Computed values

Compound	System	Method	Remark	Result
hydroxylated m-HfO2(001) slab with 7.6 bridge-bonded OH per nm² of surface	surface O atom (bonded to 2 Hf, and to Al of the adsorbate; 0.4 Å below the adsorbate-free surface's top heavy atom) beside reacted AlCl3 (split into AlCl2 (on Hf and O) and Cl (on Hf)), adsorption density 0.95 nm⁻²	r²SCAN ΔSCF on r²SCAN+rVV10 geometries	its lab check passed, but had no case like this; other products may be lower	E_B(O 1s) (adsorbate-free surface E_vac = 0, calibrated to one experimental line) 535.43 eV; oxygen 1s core-electron binding energy shift (ΔCEBE) from the same level in the substrate 0.13 eV; initial-state contribution to the O 1s core-level shift relative to the substrate peak -0.31 eV; final-state relaxation term in BE(O 1s) − BE(substrate O 1s) 0.44 eV
SiO2(101) (α-cristobalite, single SiOH: 4.9 nm⁻²)	O atom (in CHNiO2; bonded to C and Ni; one of 2 alike) of the adsorbed product of the step O-Ni(C5H5)* + HCOOH → O-Ni(O2CH)* + CpH (earlier: NiCp2 binds at O-H and loses Cp as CpH), adsorption density 0.61 nm⁻²	PBEsol ΔSCF on r²SCAN+rVV10 geometries	its lab check passed, but had no case like this; the product may have lower forms	E_B(O 1s) (adsorbate-free surface E_vac = 0, calibrated to one experimental line) 538.04 eV; oxygen 1s core-electron binding energy shift (ΔCEBE) from the same level in the substrate 0.10 eV
bare monoclinic ZrO2(-111)	surface O atom (bonded to 2 Zr, and to Ta of the adsorbate; 0.1 Å above the adsorbate-free surface's top heavy atom) beside intact adsorbed Ta(NMe2)5, coverage 0.75 per nm²	r²SCAN ΔSCF on r²SCAN+rVV10 geometries	its lab check passed, but had no case like this; partly dissociated, with a bond stretched by over 18%	E_B(O 1s) (adsorbate-free surface E_vac = 0, calibrated to one experimental line) 534.99 eV; oxygen 1s core-electron binding energy shift (ΔCEBE) from the same level in the substrate -0.16 eV; initial-state contribution to the O 1s core-level shift relative to the substrate peak -0.15 eV; final-state relaxation term in BE(O 1s) − BE(substrate O 1s) -0.01 eV
hydroxylated wurtzite ZnO(0001), with 5.6 bridging OH per nm²	O atom (in C2H5OZn; bonded to C and Zn, and to Zn of the surface) of the adsorbed product of the step O-ZnEt* + H2O2 → O-Zn(OEt)* + H2O (earlier: ZnEt2 binds at O-H and loses Et as C2H6), coverage 0.92 per nm²	HSE06 ΔSCF on r²SCAN+rVV10 geometries	its lab check passed, but had no case like this; the slab has an unscreened polarization field; the slab's own field lowers the top's lines by roughly 0.2 eV against the substrate's; the product may have lower forms	E_B(O 1s) (adsorbate-free surface E_vac = 0, calibrated to one experimental line) 534.10 eV; oxygen 1s core-electron binding energy shift (ΔCEBE) from the same level in the substrate 0.98 eV
hydroxyl-terminated hexagonal La2O3(0001) with a surface OH density of 10.0 nm⁻²	surface O atom (bonded to 4 La; 3.1 Å below the adsorbate-free surface's top heavy atom) beside intact adsorbed HCOOH, adsorption density 0.83 nm⁻²	HSE06 ΔSCF on r²SCAN+rVV10 geometries	its lab check passed, but had no case like this; one of several forms of this termination; the surface is metastable, as it has a lower form; at best metastable, as a reacted form is lower; a bond of the surface opens; a little less sure, as it converged slowly	E_B(O 1s) (adsorbate-free surface E_vac = 0, calibrated to one experimental line) 531.72 eV
hydroxylated α-Al2O3 (0001) facet with bridge-bonded OH at a surface concentration of 15.3/nm²	surface O atom (bonded to 2 Al, and to Si of the adsorbate; level with the adsorbate-free surface's top heavy atom; one of 2 alike) beside the adsorbed product of the step O-H* + O-SiH(NMe2)2* → (O)2SiH(NMe2)* + HNMe2 (earlier: SiH(NMe2)3 binds at O-H and loses NMe2 as HNMe2), adsorption density 0.73 nm⁻²	r²SCAN ΔSCF on r²SCAN+rVV10 geometries	its lab check passed, but had no case like this; the product may have lower forms	E_B(O 1s) (adsorbate-free surface E_vac = 0, calibrated to one experimental line) 535.05 eV; oxygen 1s core-electron binding energy shift (ΔCEBE) from the same level in the substrate 0.81 eV; initial-state contribution to the O 1s core-level shift relative to the substrate peak 0.44 eV; final-state relaxation term in BE(O 1s) − BE(substrate O 1s) 0.37 eV
pristine nickel (111) substrate	O atom (in C5MoO5; bonded to C; one of 2 alike) of reacted Mo(CO)6 (split into C5MoO5 (on Ni) and CO (on Ni)), adsorption density 1.20 nm⁻²	PBEsol ΔSCF on r²SCAN+rVV10 geometries	its lab check passed, but had no case like this; other products may be lower; a charge-transfer final state, so the main line may lie higher	O 1s core-level binding energy relative to E_F (calibrated against one experimental peak) 532.21 eV
amorphous Ta2O5 with 4.7 OH per nm²	O atom (in C4H13N2OTi; bonded to H and Ti; donating an H bond to O) of the adsorbed product of the step O-Ti(NMe2)3* + H2O → O-Ti(NMe2)2(OH)* + HNMe2 (earlier: Ti(NMe2)4 binds at O-H and loses NMe2 as HNMe2), coverage 0.79 per nm²	HSE06 ΔSCF on r²SCAN+rVV10 geometries	its lab check passed, but had no case like this; one small patch, and a learned potential made the glass; the surface is metastable, as it has a lower form; the product may have lower forms	E_B(O 1s) (adsorbate-free surface E_vac = 0, calibrated to one experimental line) 535.68 eV; oxygen 1s core-electron binding energy shift (ΔCEBE) from the same level in the substrate 0.36 eV
bare, unpassivated (101) surface of the anatase polymorph of TiO2	O atom (in C9H21O3Ti; bonded to C and Ti) of the adsorbed product of the step Ti(OiPr)4 → Ti(OiPr)3* + OiPr*, adsorption density 0.86 nm⁻²	PBEsol ΔSCF on r²SCAN+rVV10 geometries	its lab check passed, but had no case like this; the product may have lower forms	E_B(O 1s) (adsorbate-free surface E_vac = 0, calibrated to one experimental line) 537.34 eV; oxygen 1s core-electron binding energy shift (ΔCEBE) from the same level in the substrate 1.67 eV
AlN(10-10) with 1 ML of OH on Al and 1 ML of H on N (1 ML = one per top-layer atom of that element)	surface O atom (bonded to Al, and to W of the adsorbate; level with the adsorbate-free surface's top heavy atom) beside intact adsorbed WF6, adsorption density 1.08 nm⁻²	r²SCAN ΔSCF on r²SCAN+rVV10 geometries	its lab check passed, but had no case like this; the surface is metastable, as it has a lower form; partly dissociated, with a bond stretched by over 18%; at best metastable, as a reacted form is lower; a bond of the surface opens	E_B(O 1s) (adsorbate-free surface E_vac = 0, calibrated to one experimental line) 536.51 eV